With SOGGA11-X, we obtain for trigonal Cd3HgSTe3 (P3m1) (-1.5% uniaxial strain parallel to [11-20]) a calculated minimum direct band gap of 2.054 eV, an energy relative to the unstrained structure of 1.119 meV atom⁻¹ and a stress along the uniaxial loading direction (positive for tension) of -0.707 GPa.
Calculations on trigonal Hf2SnS3Te3 (P3m1) with DFT-LDA yield a V/N of 25 Å^3/atom.
Calculations on orthorhombic TaW2Si6 (tantalum tungsten silicide) (C222) with TPSS yield an average DOS within approximately ±0.2 eV of the Fermi level of 0.240 states/eV per atom.
Calculations on gray tin (Sn) ((001) plane strained biaxially by +1.2%) with MACE-MPA-0 (machine-learned potential) yield an energy relative to the unstrained structure of 1.292 meV atom⁻¹ and an average in-plane stress (tensile positive) of 0.475 GPa.
With GGA-PBEsol, we obtain for TiAgZnGa (P4mm) a lowest zone-center optical phonon frequency (negative if imaginary) of 89.09 cm^-1, a ρab (phonon-limited, 300 K) of 16.61 uOhm cm, a ρph(300 K) along c of 18.16 uOhm cm, an electron-phonon coupling constant λ of 0.252 and an electron mean free path λ (300 K) of 9.012 nm.
With HISS, we obtain for hexagonal Mn2Ge (manganese germanide) (P6_3/mmc) a net spin moment of 3.0 μ_B/atom.
Calculations on orthorhombic PbS2 (lead sulfide) (Pbcn) with MACE-MPA-0 (machine-learned potential) (remark: doubtful) yield a ΔEf of -0.3 eV/atom.
With r2SCAN meta-GGA, we obtain for cubic W-Mn-Ru compound W2MnRu (Fm-3m) a calculated E_gap of 0.0 eV.
With r2SCAN meta-GGA, we obtain for Li3SbS4 (P-43m) (remark: without LO-TO splitting) a top zone-centre optical mode of 395 cm^-1.
Calculations on trigonal RbScS2 (rubidium scandium sulfide) (P-3m1) with DFT-LDA yield a calculated E_gap of 1.6 eV.
Calculations on ScGa2AlN4 (P2/m) with GGA-PBEsol yield a V/N of 10 Å^3/atom.
Calculations on AlLa2Y (I-4m2) with PET-MAD-S 1.6 (machine-learned potential) (remark: doubtful: the cell is unstable against strain in DFT) yield an incompressibility of 45 GPa.